DFT results

PdPtRu6 in Fm-3m, at the lattice parameters of Fe6PtPd
functional: PBEsol
average distance from each atom to its closest neighbor: 2.596 Å
avg. NN distance at the Ru site (12 neighbors): 2.596 Å

wurtzite AlAs in P63mc, +2% uniaxial strain along [0001], other dimensions held
functional: PBEsol
average distance from each atom to its closest neighbor: 2.469 Å
distance from aluminum to the closest atom in its first coordination shell: 2.469 Å
d_max from Al to its first coordination shell: 2.499 Å

CoY3C4 in C2/m, at the lattice parameters of Ca3CoC4
functional: r2SCAN
average distance from each atom to its closest neighbor: 1.817 Å
first-shell ⟨d⟩ at the Y site: 2.819 Å

CuUKS3 in Cmcm, [001] axis strained by +1.5%, remaining dimensions unchanged
functional: PBEsol
average distance from each atom to its closest neighbor: 2.509 Å
distance from copper to the closest atom in its first coordination shell: 2.284 Å
d_max from Cu to its first coordination shell: 2.337 Å

monoclinic WNiO4, AFM ↑↓↑↓
functional: PBEsol
average distance from each atom to its closest neighbor: 1.878 Å

AlGa2N3 in P3m1, (0001) biaxial strain, ε∥ = +2%, ε⊥ = 0
functional: HSE06
average distance from each atom to its closest neighbor: 1.940 Å
distance from aluminum to the closest atom in its first coordination shell: 1.905 Å
d_max from Al to its first coordination shell: 1.942 Å

Sn4SeS3Te4 in Cm, +1.2% shear strain between [010] and [100]
functional: r²SCAN+D3(BJ)
average distance from each atom to its closest neighbor: 2.720 Å
distance from sulfur to the closest atom in its first coordination shell: 2.612 Å
d_max from S to its first coordination shell: 2.661 Å

AlGaSTeSe in P1, (100) biaxial strain, ε∥ = -1.5%, ε⊥ = 0
functional: r2SCAN
average distance from each atom to its closest neighbor: 2.331 Å
distance from gallium to the closest atom in its first coordination shell: 2.203 Å
d_max from Ga to its first coordination shell: 2.650 Å

InAuBrI3 in P1, at the lattice parameters of AuGaBrI3
functional: rVV10
average distance from each atom to its closest neighbor: 2.669 Å
avg. NN distance at the In site (4 neighbors): 2.739 Å

CeAsSb in P4/nmm, at the lattice parameters of UAsSb
functional: PBEsol
average distance from each atom to its closest neighbor: 2.851 Å
avg. NN distance at the Ce site (9 neighbors): 3.042 Å

MnBaSb2O8 in C2/m, magnetic ordering: 120° spiral
functional: PBEsol
average distance from each atom to its closest neighbor: 1.942 Å

TlAsP2Se6 in P21, at the lattice parameters of TlAsP2S6
functional: PBEsol
average distance from each atom to its closest neighbor: 2.318 Å
first-shell ⟨d⟩ at the Se site: 2.245 Å